Bi1 Ga2 P1 (space group I$\bar{4}$2d, tetragonal) by Boltzmann equation in the hybrid HSE06 (remark: k-mesh untested) -> κ$_{ph}$ anisotropy ratio (max/min, 300 K, HSE06-BTE) 1.23, smallest eigenvalue of κ$_{lat}$ (HSE06, phonon BTE, T = 300 K) 10.52 W m⁻¹ K⁻¹, direction-averaged lattice thermal conductivity κ$_{lat}$ at 300 K from the HSE06 phonon BTE 12.17 W m⁻¹ K⁻¹, orientation-averaged phonon thermal conductivity at 300 K for a crystallite size of 20 nm, calculated with the HSE06 hybrid functional 2.06 W m⁻¹ K⁻¹
C3 Sc4 (space group I$\bar{4}$3d, cubic) by Boltzmann equation in the hybrid HSE06 -> κ$_{ph}$ anisotropy ratio (max/min, 300 K, HSE06-BTE) 1.00, smallest eigenvalue of κ$_{lat}$ (HSE06, phonon BTE, T = 300 K) 11.79 W m⁻¹ K⁻¹, mode-averaged phonon linewidth normalized by frequency at 300 K with the HSE06 hybrid functional 1.0 %, direction-averaged lattice thermal conductivity κ$_{lat}$ at 300 K from the HSE06 phonon BTE 11.79 W m⁻¹ K⁻¹